According to HSE, HfTa$_{2}$N (space group #129) has an incompressibility of 229 GPa.
At the HSE level, ordered AlAs$_{0.5}$Sb$_{0.5}$ (space group #156) shows a calculated minimum direct band gap of 0.917 eV.
According to GGA-PBEsol, AuInGe$_{2}$O$_{6}$ (space group #146) (remark: doubtful) has a ρ$_{ab}$ (phonon-limited, 300 K) of 56.87 μΩ-cm, a phonon-limited resistivity along the c axis at 300 K of 60.32 μΩ-cm, a total EPC strength λ of 0.550 and an electron mean free path λ (300 K) of 38.86 nm.
According to SevenNet-l3i5 (machine-learned potential), Mn$_{2}$Pb$_{3}$Se$_{2}$Te$_{3}$ (space group #160) (remark: not the ground state) has a Voigt–Reuss–Hill shear modulus of 19.70 GPa, a polycrystalline Young's modulus (Hill) of 50.94 GPa, a single-crystal elastic constant C11 of 59.97 GPa, a single-crystal elastic constant C12 of 26.47 GPa, a single-crystal elastic constant C13 of 32.19 GPa and a single-crystal elastic constant C33 of 70.46 GPa.
At the SOGGA11 level, CaSnTe$_{2}$ (space group #123) (ε$_{biax}$ = -4.5% in the (001) plane, all other strains zero) shows an energy relative to the unstrained structure of 65.02 meV/atom and an average in-plane stress (σ$_{xx}$ + σ$_{yy}$)/2 (tensile > 0) of -8.045 GPa.
At the LDA level, ordered Si$_{0.5}$Ge$_{0.5}$ (space group #186) (biaxial ε$_{∥}$ = -0.5%, (10$\bar{1}$0) plane) shows an energy relative to the unstrained structure of 0.645 meV/atom and an average in-plane stress (σ$_{xx}$ + σ$_{yy}$)/2 (tensile > 0) of -1.017 GPa.
According to PBEsol+D3(BJ), zinc-blende HgSe (space group F-43m) (-1% uniaxial strain along [111]) has an energy relative to the unstrained structure of 0.495 meV/atom and a uniaxial stress (tension positive) of -0.535 GPa.
According to HSE, ordered ZnS$_{0.5}$Se$_{0.5}$ (space group #115) (under 1.5 GPa) has a relative volume variation of -2.079 %.